Computed values

1. (01-14) trigonal Fe2Pd3CuAl6 surface in P-3m1: r2SCAN work function 4.75 eV